{"formula": "Cd1 Mg1 Ti4", "sg": "Cmmm, #65", "xc": "DFT-PBEsol", "highest zone-centre vibration of the computed cell [cm⁻¹]": 301.0, "energy of mixing from Ti2Mg and Ti2Cd in the I4/mmm structure [meV/atom]": -28.12}
{"formula": "KTlCu2Br4", "sg": "I222", "xc": "DFT (LDA)", "highest zone-centre vibration of the computed cell [cm⁻¹]": 307.2}